Calculated properties

1. In-Ga-Zn oxide (amorphous, 3:1:2 metal atomic ratio), Zn atom (bonded to 4 O; 2.48 Å from the defect) at interstitial H (charge +1; as a hydroxyl; nearest metals Zn at 2.4 Å, Zn at 2.5 Å, Zn at 2.7 Å, Zn at 2.8 Å and Ga at 3.1 Å): LAK on r2SCAN geometries (remark: such values missed their lab check; a learned potential made the glass) ⁶⁷Zn NQCC (C_Q) -35.2 MHz
2. amorphous gallium zinc oxide with an atomic Ga:Zn ratio of 1:1, Zn atom (bonded to 4 O; 3.92 Å from the defect) at an O vacancy holding one H (charge -1; as H on metal; the missing O was bonded to 1 Ga and 3 Zn; nearest metals Zn at 1.7 Å, Zn at 1.9 Å, Ga at 2.2 Å, Zn at 2.6 Å and Ga at 3.2 Å): HSE06 on r2SCAN geometries (remark: such values missed their lab check; a learned potential made the glass; metals trap two of the electrons) ⁶⁷Zn NQCC (C_Q) 29.4 MHz
3. In-Ga-Zn oxide (amorphous, 2:1:3 metal atomic ratio), Zn atom (bonded to 4 O; 3.66 Å from the defect) at an O vacancy with one H 3.6 Å away (charge -1; as H on metal; the missing O was bonded to 1 In, 2 Ga and 1 Zn; the metals nearest to the vacant site are Ga at 1.3 Å, In at 1.7 Å, Zn at 2.7 Å, Ga at 3.1 Å and Zn at 3.3 Å): HSE06 on r2SCAN geometries (remark: such values missed their lab check; a learned potential made the glass; metals trap two of the electrons, and in HSE06 such forms are almost never as stable as charge +1) ⁶⁷Zn NQCC (C_Q) 27.1 MHz
4. amorphous indium zinc oxide with an atomic In:Zn ratio of 1:3, Zn atom (bonded to 5 O; 3.48 Å from the defect) at an O vacancy with one H 2.5 Å away (charge -1; as H on metal; the missing O was bonded to 1 In and 3 Zn; the metals nearest to the vacant site are Zn at 1.5 Å, Zn at 1.7 Å, In at 2.1 Å, Zn at 2.1 Å and Zn at 3.1 Å): r2SCAN meta-GGA (remark: such values missed their lab check; a learned potential made the glass; it may ionize in a larger cell; metals trap two of the electrons, and in HSE06 such forms are almost never as stable as charge +1; the sign means little, as η is near 1) ⁶⁷Zn NQCC (C_Q) 14.0 MHz, quadrupole asymmetry parameter η 0.99
5. amorphous indium zinc oxide with an atomic In:Zn ratio of 1:5, Zn atom (bonded to 4 O; 2.59 Å from the defect) at interstitial H (charge -1; as a hydroxyl; nearest metals Zn at 2.5 Å, Zn at 2.6 Å, Zn at 2.6 Å, Zn at 2.7 Å and In at 2.7 Å): HSE06 on r2SCAN geometries (remark: such values missed their lab check; a learned potential made the glass; it may ionize in a larger cell; metals trap two of the electrons, and in HSE06 such forms are almost never as stable as charge +1; includes a lasting rearrangement of the glass) ⁶⁷Zn NQCC (C_Q) 20.5 MHz
6. amorphous gallium zinc oxide with an atomic Ga:Zn ratio of 1:2, Zn atom (bonded to 4 O; 3.02 Å from the defect) at interstitial H (charge +1; as a hydroxyl; nearest metals Zn at 2.2 Å, Ga at 2.5 Å, Zn at 2.5 Å, Zn at 2.9 Å and Ga at 3.0 Å): LAK on r2SCAN geometries (remark: such values missed their lab check; a learned potential made the glass) ⁶⁷Zn NQCC (C_Q) -19.3 MHz
7. InGaZnO4 (amorphous, low density, 5.24 g/cm³), Zn atom (bonded to 4 O; 3.35 Å from the defect) at an O vacancy (charge +2; the missing O was bonded to 1 In, 1 Ga and 1 Zn; nearest metals Ga at 2.4 Å, In at 2.5 Å, Zn at 2.6 Å, Ga at 2.8 Å and Zn at 3.3 Å): HSE06 on r2SCAN geometries (remark: such values missed their lab check; a learned potential made the glass; the sign means little, as η is near 1) ⁶⁷Zn NQCC (C_Q) -31.0 MHz
8. amorphous indium zinc oxide with an atomic In:Zn ratio of 1:1, Zn atom (bonded to 4 O; 3.39 Å from the defect) at an O vacancy (charge +2; the missing O was bonded to 1 In and 2 Zn; nearest metals Zn at 2.0 Å, In at 2.1 Å, Zn at 2.4 Å, Zn at 3.4 Å and Zn at 3.4 Å): HSE06 on r2SCAN geometries (remark: such values missed their lab check; a learned potential made the glass; includes a lasting rearrangement of the glass) ⁶⁷Zn NQCC (C_Q) 33.0 MHz
9. In-Ga-Zn oxide (amorphous, 1:3:2 metal atomic ratio), Zn atom (bonded to 4 O; 3.23 Å from the defect) at an O vacancy (charge 0; the missing O was bonded to 2 In and 2 Zn; nearest metals Zn at 1.4 Å, In at 1.8 Å, Zn at 2.3 Å, In at 3.1 Å and Zn at 3.2 Å): r2SCAN meta-GGA (remark: such values missed their lab check; a learned potential made the glass) ⁶⁷Zn NQCC (C_Q) 15.9 MHz, quadrupole asymmetry parameter η 0.47
10. In-Ga-Zn oxide (amorphous, 10:1:1 metal atomic ratio), Zn atom (bonded to 4 O at 1.94 to 2.09 Å), defect-free, quenched sample 7: HSE06 on r2SCAN geometries (remark: such values missed their lab check; a learned potential made the glass) ⁶⁷Zn NQCC (C_Q) -19.3 MHz
11. amorphous In-Ga-Zn oxide (In:Ga:Zn = 5:1:6), Zn atom (neighbours O at 1.91, 1.93, 1.95 and 2.05 Å; nearest metal Ga at 3.00 Å; 3.68 Å from the defect) at interstitial H (charge +1; as a hydroxyl; nearest metals Zn at 2.4 Å, Ga at 2.5 Å, In at 2.7 Å, In at 2.7 Å and In at 3.0 Å): HSE06 on r2SCAN geometries (remark: such values missed their lab check; a learned potential made the glass; includes a lasting rearrangement of the glass) ⁶⁷Zn NQCC (C_Q) 20.6 MHz, quadrupole asymmetry parameter η 0.46
12. In-Ga-Zn oxide (amorphous, 1:1:2 metal atomic ratio), Zn atom (bonded to 5 O; 3.05 Å from the defect) at interstitial H (charge -1; as a hydroxyl; nearest metals Zn at 2.4 Å, In at 2.6 Å, In at 2.7 Å, Ga at 2.9 Å and Zn at 2.9 Å): LAK on r2SCAN geometries (remark: such values missed their lab check; a learned potential made the glass; it may ionize in a larger cell; metals trap two of the electrons, and in HSE06 such forms are almost never as stable as charge +1; includes a lasting rearrangement of the glass) ⁶⁷Zn NQCC (C_Q) 15.3 MHz